Calculated properties

According to harmonic transition-state theory on RPBE//rev-vdW-DF2, the step in which adsorbed CH₃OH and adsorbed O react to give adsorbed CH₃O and adsorbed OH on Mo(111) has a common logarithm of the rate constant of the back reaction in s⁻¹ per site, at 300 °C and unit coverages of 8.4.